crystal & system & method & remark & C_Q(¹⁷O) [MHz] \\
\hline
amorphous InGaZnO4 of low density (5.24 g/cm³) & O atom (bonded to 1 In, 1 Ga and 1 Zn at 1.81 to 2.04 Å), defect-free, quenched sample 5 & HSE06 on r2SCAN geometries & such values missed their lab check; a learned potential made the glass & 5.67 \\